crystal  space group  case  functional  remark  substitution energy E_sub [eV]
Pd2Si  P31m  Sc substituting for Pd (4-fold site), 1 in 18  r²SCAN-L  doubtful: it includes the strain energy of another functional's geometry  0.6